According to HSE06, monoclinic Sr$_6$Te$_5$Se (C2/m, #12) has a calculated band-gap energy of 2.5 eV. According to r2SCAN, MgZn2P2 (P-3m1) has a formation enthalpy of -0.5 eV atom⁻¹. According to PET-OMat-S (machine-learned potential), monoclinic ZnN$_6$ (C2, #5) has a G$_H$ of 8.19 GPa, a Hill Young's modulus E$_H$ of 20.98 GPa and a Voigt-Reuss-Hill Poisson ratio ν$_{VRH}$ of 0.281. According to MACE-MPA-0 (machine-learned potential), Hf10MoWCu4 (Cmmm) (remark: doubtful: it relaxed to a cell whose proportions differ from the given one's by over 8%) has a G$_H$ of 24.75 GPa, a Hill Young's modulus E$_H$ of 68.36 GPa, a highest Gamma-point phonon wavenumber of the calculated cell of 125.5 1/cm, a Hf$_5$MoCu$_2$–Hf$_5$WCu$_2$ mixing energy (I4/mmm endmembers as reference) of -0.007 meV per atom, a Voigt-Reuss-Hill Poisson ratio ν$_{VRH}$ of 0.381 and a polycrystalline longitudinal sound velocity of 3.166 km/s. At the PBEsol level, a substitutional Nb impurity at the Sc site (NbSc) (site 2 of 3) in monoclinic SnIr$_6$Sc$_5$ (C2/m, #12) (sublattice concentration 1/10) shows a density of states within about 0.4 eV of the Fermi energy of 0.332 states/eV per atom. At the r2SCAN level, Y5ScAsS5 (P1) shows an Y–neighbour distance averaged over the 6 closest atoms of 2.779 Å. According to r2SCAN, a substitutional S impurity at the Se site (SSe) in hexagonal AlHf$_4$C$_2$Se (P$\bar{6}$m2, #187) (sublattice concentration 1/4) has a lattice constant a of 3.343 Å, a unit-cell edge length c of 13.30 Å, an average distance from the impurity site to the 6 nearest atoms of 2.700 Å and a relative change in volume per atom of -0.737 %. At the revTPSS level, rhombohedral BiRh$_3$Mg$_3$ (R$\bar{3}$m, #166) shows a density of states within about 0.4 eV of the Fermi energy of 0.432 states/eV per atom. According to r²SCAN+D3(BJ)-ATM, orthorhombic CuCaBaN (Cmcm, #63) has a formation enthalpy of -0.5 eV atom⁻¹. According to PBEsol, monoclinic Pd$_3$Se$_4$ (C2/m, #12) has a calculated band-gap energy of 0.0 eV. According to PBEsol, Ga substituting for Al (next to 4 P) in Al4NP3 (Amm2) (1 in 24) has a substitution energy of 0.3 eV. At the SevenNet-l3i5 (machine-learned potential) level, orthorhombic CuAgCs$_2$BrCl$_5$ (Fmm2, #42) shows a transverse sound velocity v$_t$ of the polycrystalline aggregate of 1.325 km/s and an elastic-constant Debye temperature T$_D$ of 141.2 K. At the r²SCAN+rVV10 level, a substitutional Co impurity at the Ni site (CoNi) (6-fold site) in trigonal InNiLa (P31m, #157) (sublattice concentration 1/9) shows a density of states within about 0.4 eV of the Fermi energy of 0.735 states/eV per atom. At the HSE06 level, a neutral vacancy on the Ta sublattice (VTa) in tetragonal TaBa$_2$O$_4$ (I4/mmm, #139) (35-atom simulation cell, with respect to the elemental phases) (remark: doubtful: it includes the strain energy of another functional's geometry) shows a formation energy E$_f$ of -1.7 eV. At the PBEsol level, rhombohedral NiMgO$_3$ (R$\bar{3}$, #148) shows a formation enthalpy of -1.6 eV atom⁻¹. According to HISS, rhombohedral Zn$_7$Ta$_6$ (10$\bar{1}$1) (R$\bar{3}$m, #166) (4.3 Å slab) (remark: doubtful: it includes the strain energy of another functional's geometry) has a surface formation energy of 2.6 J/m^2.